tetragonal Al<sub>2</sub>Ga<sub>3</sub>InN<sub>6</sub> in P-4m2 by MACE-MPA-0 (machine-learned potential) => shear modulus (Hill average) 89.04 GPa, Young's modulus (Hill average) 225.5 GPa, elastic constant C11 314.9 GPa, elastic constant C12 36.05 GPa, elastic constant C13 128.0 GPa, elastic constant C33 231.7 GPa
trigonal ordered Ta<sub>0.25</sub>Nb<sub>0.75</sub>N in P3m1 by TPSS => density of states within about 0.2 eV of the Fermi level 0.266 states/eV per atom